DFT results

compound; space group; system; theory; result
orthorhombic TiNiSi; Pnma; (010) surface, 7.3 Å film; DFT (LDA); near-Fermi-level density of states (DOS, window half-width ≈ 0.2 eV) 1.058 states/eV per atom
Ga2 In1 N3; Cmc2_1; (100) surface, 10.0 Å film; HSE06@PBE; calculated E_g (direct) 2.177 eV
Co1 Ni1 O6 Ti2; R3; Fe substituting for Co, 1 in 4; DFT (r2SCAN); "total spin magnetic moment of the cell 21 Bohr magnetons; largest local magnetic moment (spin contribution) 3.573 Bohr magnetons"
Nb1 O4 Y1; P2/c; (001) surface, 10.5 Å film; DFT (PBEsol); electron affinity 3.73 eV